First-principles data

Crystal, Symmetry, Case, Functional, Work function [eV]
intermetallic FePt3Ga, C2/c, "(100) slab, t_film = 8.7 Å", r²SCAN, 5.0